Calculated properties

An O atom (bonded to 1 In and 2 Zn; 2.90 Å from the defect) at an O vacancy holding one H (charge -1; as H on metal; the missing O was bonded to 1 Ga and 3 Zn; nearest metals Ga at 1.7 Å, Zn at 1.8 Å, Zn at 2.1 Å, Ga at 3.7 Å and In at 3.7 Å) in low-density a-InGaZnO4 model with ρ = 4.75 g·cm⁻³ was studied in LAK on r2SCAN geometries (remark: such values missed their lab check; a learned potential made the glass; it may ionize in a larger cell; metals trap two of the electrons, and in HSE06 such forms are almost never as stable as charge +1), where its quadrupole coupling C_Q of ¹⁷O equals 4.41 MHz.